Computed values

Q: What does PBEsol give for HfZr2NbN4 [R-3m, #166]?
A: The bulk elastic modulus is 287 GPa.

Task: estimate the GAM result for FrK2AgAu2Bi2 [C2/m, #12].
Answer: bulk elastic modulus 14 GPa

Task: estimate the PBEsol result for BeAg2SnS4 [I-42m, #121].
Answer: bulk elastic modulus 70 GPa

Q: What does HSE12s give for Sr3NbAl2O9 [P-3m1, #164]?
A: The bulk elastic modulus is 186 GPa.

Task: estimate the PBEsol result for MgCu2SnTe4 [P-42m].
Answer: bulk elastic modulus 49 GPa

Q: What does SevenNet-0 (machine-learned potential) give for YMn3Al3GaO12 [R-3, #148] (remark: not the ground state)?
A: The bulk elastic modulus is 182 GPa.

Q: What does r²SCAN give for ordered CuZn0.5Cd0.5GaS3 [P1, #1]?
A: The bulk elastic modulus is 77 GPa.

Q: What does PET-MAD-S 1.6 (machine-learned potential) give for xenotime-type ScAsO4?
A: The bulk elastic modulus is 154 GPa.